First-principles data

Q: What does LAK give for a neutral vacancy on the Si sublattice (next to 3 Mo, 5 Si and 2 W) in W2MoSi6 (Fmmm) (27-atom cell)?
A: The DOS near EF (about ±0.4 eV) is 0.324 states/eV per atom.

Task: estimate the PBE result for a neutral Al-on-Cu antisite defect in theta-Al2Cu (24-atom cell).
Answer: DOS near EF (about ±0.4 eV) 0.309 states/eV per atom

Task: estimate the PBEsol result for B2 LaZn.
Answer: DOS near EF (about ±0.4 eV) 0.988 states/eV per atom

Q: What does GFN1-xTB (tight binding) give for a Sb substitutional on Ge in CGeSi6 (P3m1) (1 in 4)?
A: The DOS near EF (about ±0.4 eV) is 0.146 states/eV per atom.

Q: What does PBE give for a neutral Li vacancy in LiCu3 (I4/mmm) (32-atom cell) (remark: doubtful)?
A: The DOS near EF (about ±0.4 eV) is 0.324 states/eV per atom.

Task: estimate the GFN1-xTB (tight binding) result for As substituting for S (site 1 of 4) in NbMoS4 (Cm) (1 in 24) (remark: doubtful: it relaxed to a cell whose proportions differ from the given one's by over 8%).
Answer: DOS near EF (about ±0.4 eV) 0.602 states/eV per atom

Task: estimate the GFN1-xTB (tight binding) result for a neutral Ge-on-Si antisite defect (site 5 of 8) in GeSi8C3 (P3m1) (36-atom cell).
Answer: DOS near EF (about ±0.4 eV) 0.162 states/eV per atom

Q: What does LDA give for Ga substituting for Pt (site 1 of 3) in Pt3PdSi4 (Pmc21) (8.33% Ga)?
A: The DOS near EF (about ±0.4 eV) is 0.293 states/eV per atom.